Formula; Symmetry; System; Functional; Remark; Result
Si; Fd-3m, No. 227; under uniaxial strain perpendicular to (111), in-plane lattice parameters fixed; r²SCAN; on a k-mesh that may miss the band edges; "calculated band-gap energy at 15% tensile elongation 0.17 eV; calculated band-gap energy at 18% tensile elongation 0.00 eV; calculated band-gap energy at 21% tensile elongation 0.00 eV"
AlN; P63mc; ordered alloy with C on 1 of 8 Al sites, wurtzite structure, neutral Al7CN8 cell of symmetry P3m1, in shear on (10-10) along [-12-10], other stresses relaxed; HSE06 on r2SCAN geometries; on a coarse k-mesh that may miss the band edges; band gap at the r2SCAN peak stress (highest occupied to lowest unoccupied level, zero if the solute adds carriers) 0.00 eV